Calculated properties

Task: estimate the r2SCAN result for La2Re2O7 (No. 227).
Answer: rigidity modulus 81 GPa and E-modulus 214 GPa

Q: What does r2SCAN give for ScFeRh2 (Fm-3m)?
A: The ρ is 8.57 g/cm3, the ΔE vs. competing phases is 41 meV per atom, the cohesive energy is 5.51 eV atom⁻¹ and the DOS at the Fermi level is 0.45 per eV per atom.

Q: What does r2SCAN give for the (023) Ti4CoC2 surface (No. 63)?
A: The work function is 3.92 eV.

Task: estimate the r2SCAN result for Ga2Ti7O6 (No. 12).
Answer: ρ 5.34 g/cm3, ΔE vs. competing phases -12 meV per atom, cohesive energy 6.05 eV atom⁻¹ and DOS at the Fermi level 0.33 per eV per atom

Q: What does r2SCAN+rVV10 give for GdBrCl (No. 186)?
A: The enthalpy of formation is -2.19 eV atom⁻¹.

Task: estimate the r2SCAN+U result for copper molybdate-III.
Answer: rigidity modulus 54 GPa and E-modulus 139 GPa

Q: What does r2SCAN+rVV10 give for K4CdO3 (No. 44)?
A: The V/N is 20.2 A^3/atom.

Task: estimate the r2SCAN+rVV10 result for BiSnF5 (No. 5).
Answer: ρ 6.67 g/cm3, ΔE vs. competing phases 34 meV per atom and cohesive energy 4.03 eV atom⁻¹

Q: What does HSE06 give for Ba3YInSb4 (No. 62)?
A: The magnetization M is 0.00 μ_B/atom.

Q: What does r2SCAN give for BaCo4N2 (No. 71)?
A: The theoretical band gap is 0.00 eV.

Q: What does r2SCAN give for the (0001) Ti2Mn2GaC3 surface (No. 194)?
A: The surface energy σ is 1.83 J m⁻².

Q: What does r2SCAN+rVV10 give for GaSnSb (No. 194)?
A: The magnetization M is 0.00 μ_B/atom.